Computed values

compound; space group; theory; computed E_g in the Hubbard-I limit (zero or 4f-level-limited) [eV]
monoclinic Sm4AsS3; C2/m, No. 12; PBEsol with Hubbard-I f levels; 0.00